DFT results

Crystal & Space group & Theory & net magnetization [μ_B/atom] \\
\hline
orthorhombic Sr2GeO3 & Pnma & r²SCAN & 0.00 \\
ThRe3O3 & Cmme & r²SCAN & 0.00 \\
orthorhombic Ca2RuO5 & P212121 & HSE06 & 0.00 \\
tetragonal MgMn4Ir2Pt5 & P4/mmm & r²SCAN & 0.00 \\
triclinic Cu3SF & P1 & r2SCAN+rVV10 & 0.00 \\
triclinic YAu2InSe5 & P-1 & r2SCAN+rVV10 & 0.00 \\
orthorhombic Ca3CSe & Pnma & r²SCAN & 0.00 \\
monoclinic Co3AuO6 & C2/m & r2SCAN+U & 0.00 \\
Be2(BO3)(NO3) & C2 & r2SCAN+rVV10 & 0.00 \\
rhombohedral Ni2SnRuO6 & R3 & r2SCAN+U+rVV10 & 0.20 \\
Ti4Cd3B6 & P-6m2 & r²SCAN & 0.00 \\
Nb5O7 & Pmm2 & r²SCAN & 0.00 \\
tetragonal ScHfSi & P4/nmm & r²SCAN & 0.00 \\
trigonal Co2FeNb3Te6 & P31m & r2SCAN+rVV10 & 0.00 \\
Mo3O8 & P21/c & r2SCAN+U & 0.00 \\
V7CrGa4N4 & P-3m1 & r²SCAN & 0.00 \\